CrMo₂W (space group #216), (110) face, 4.3 Å film | PBEsol | calculated band gap: 0.00 eV
Mg2Ga (space group P63/mmc), (0001) surface, 7.2 Å film | HSE06 | calculated band gap: 0.00 eV
AuSn (space group #62), (010) face, 10.7 Å film | r²SCAN | calculated band gap: 0.00 eV [experimental value: bulk AuSn (B8_1, P63/mmc): band gap = 0 eV (a metal, no gap)]
ScZr₈, (101̄0) thin film, about 7 Å thick ({11-20} on the underlying hexagonal axes) | HSE06 | calculated band gap: 0.00 eV
Pd₃V (space group #194), (0001) face, 8.8 Å film | r²SCAN | calculated band gap: 0.00 eV
La₂O₃Y (space group #164) | PBEsol | calculated band gap: 0.00 eV
Sc2Se, (100) film, about 7 Å thick, with Ag for the outermost Sc | HSE06 | calculated band gap: 0.00 eV
CrZnZr₂ (space group #123), (110) face, 6.9 Å film | HSE06 | calculated band gap: 0.00 eV
Ga₆SSeTe₄ (space group #8) | HSE06+D3(BJ) | calculated band gap: 1.67 eV
Cl₈NbW (space group #5) | r²SCAN+rVV10 | calculated band gap: 0.00 eV
BeNa2SnSe4 (space group I-42m) | HSE06 | calculated band gap: 1.32 eV
BIr₆ScY (space group #216) | r²SCAN+rVV10 | calculated band gap: 0.00 eV